First-principles data

formula & symmetry & case & theory & remark & result \\
\hline
α-cristobalite SiO$_2$(101) surface with 4.9 single silanol groups per nm² & - & band of the Si-O stretch of O bonded to Hf and Si (mixed with the Hf-O stretch of O bonded to Hf and Si; one mode per cell) at the reacting site before the step Hf-O-H* + Hf(NMe2)4 → Hf-O-Hf(NMe2)3* + HNMe2 (earlier: HfCl4 binds at O-H and loses Cl as HCl, then H2O replaces the grafted group's Cl with OH, releasing HCl (three times)), slab model with a cell area of 1.6 nm² & r2SCAN+rVV10 & such values missed their lab check in r2SCAN+rVV10 & harmonic wavenumber 1051 cm-1; harmonic wavenumber with D in place of H 1045 cm-1 \\
β-Si3N4(0001) with 6.0 NH2 and 6.0 NH per nm² & - & band of the skeletal bend at CH bonded to two C and Ru (mixed with the antisymmetric Ru-C stretch of CH bonded to two C and Ru; the higher in wavenumber of 2 such; one mode per cell) at the reacting site after the step Ru(chd)(CO)3 → Ru(chd)(CO)2* + CO (chd = 1,3-cyclohexadiene), 1.5 nm² cell & rev-vdW-DF2 & such values missed their lab check in r2SCAN+rVV10; the product may have lower forms & harmonic wavenumber 625 cm-1 \\
2H-MoS$_2$ & - & N$_{\mathrm{S}}$–W$_{\mathrm{Mo}}$ center, 2H polytype, at the measured lattice, charge 0, Cs symmetry, local vibrational mode: the 2nd highest of 3 & r2SCAN & - & harmonic wavenumber 577 cm-1; harmonic wavenumber (¹⁵N in place of ¹⁴N at the defect's N) 559 cm-1 \\
wurtzite GaN & P63mc & P on N's site next to a vacancy of N, charge +3, Cs symmetry, local vibrational mode: the 2nd highest of 3, in a phonon gap & r2SCAN & its lab check passed, but had no case like this & harmonic wavenumber 430 cm-1 \\
monoclinic ZrO$_2$ & - & C$_{\mathrm{O}}$–Ca$_{\mathrm{Zr}}$ center, charge -1, at a 3-fold site of O, C1 symmetry, local vibrational mode: the only one, mainly a stretch of O-C & r2SCAN & its lab check passed, but had no case like this & harmonic wavenumber 922 cm-1; harmonic wavenumber (¹³C in place of ¹²C at the defect's C) 898 cm-1; harmonic wavenumber (¹⁸O in place of ¹⁶O at an O 1.44 Å from the defect's C) 907 cm-1 \\
Ru(0001) with a (2×2) O adlayer at quarter-monolayer coverage in hcp hollows & - & band of the Ru-O stretch of O bonded to three Ru and Si (one mode per cell) at the reacting site after the step SiMe3(NMe2) → SiMe3* + NMe2*, slab model with a cell area of 1.0 nm² & PBEsol & such values missed their lab check in r2SCAN+rVV10; the product may have lower forms & harmonic wavenumber 336 cm-1 \\
hydroxylated m-HfO$_2$($\bar{1}$11) surface (OH coverage: 2.3 nm⁻² terminal, 2.3 nm⁻² bridging) & - & band of the antisymmetric C-H stretch of CH3 bonded to In (4 modes per cell) at the reacting site after the step O-H* + InMe3 → O-InMe2* + CH4, slab model with a cell area of 1.3 nm² & rev-vdW-DF2 & such values missed their lab check in r2SCAN+rVV10; the product may have lower forms & harmonic wavenumber (intensity-weighted mean) 3030 cm-1 \\
bare amorphous InGaZnO4 & - & band of the rock of CH3 bonded to Al (mixed with the Al-C stretch of CH3 bonded to Al; the 3rd highest in wavenumber of 4 such; one mode per cell) at the reacting site before the step AlMe2* → AlMe* + Me* (earlier: AlMe3 monomer dissociates at its bond to Me), 1.2 nm² cell & PBEsol & such values missed their lab check in r2SCAN+rVV10; one small patch, and a learned potential made the glass & harmonic wavenumber 602 cm-1 \\
bare (110)-oriented Mo & - & band of the Si-C stretch of CH3 bonded to Si (one mode per cell) at the reacting site after the step SiMe3(NMe2) → SiMe3* + NMe2*, slab model with a cell area of 1.1 nm² & PBEsol & such values missed their lab check in r2SCAN+rVV10; the product may have lower forms & harmonic wavenumber 645 cm-1 \\
AlN & - & Si$_{\mathrm{Al}}$–Si$_{\mathrm{Al}}$ center, charge 0, C1 but nearly Cs symmetry, local vibrational mode: the 2nd highest of 2, mostly of atoms other than the defect's Si and Si, in a phonon gap & HSE06 at r2SCAN's lattice & its lab check passed, but had no case like this & harmonic wavenumber 606 cm-1 \\
(110) face of silicon with one hydrogen atom chemisorbed on each outermost atom & - & band of the rock of CH3 bonded to Si (the 3rd highest in wavenumber of 3 such; one mode per cell) at the reacting site after the step Si-H* + SiMe3(NMe2) → Si-SiMe3* + HNMe2, slab model with a cell area of 1.3 nm² & rev-vdW-DF2 & the product may have lower forms & harmonic wavenumber 669 cm-1 \\
bare (110)-oriented W & - & band of the symmetric W-O stretch of O bonded to Mo and two W (mixed with the Mo-O stretch of O bonded to Mo and two W; one mode per cell) at the reacting site before the step MoO2Cl* → MoO2* + Cl* (earlier: MoO2Cl2 dissociates at its bond to Cl), slab model with a cell area of 1.1 nm² & rev-vdW-DF2 & such values missed their lab check in r2SCAN+rVV10; other bonds also changed, which the equation doesn't show & harmonic wavenumber 427 cm-1 \\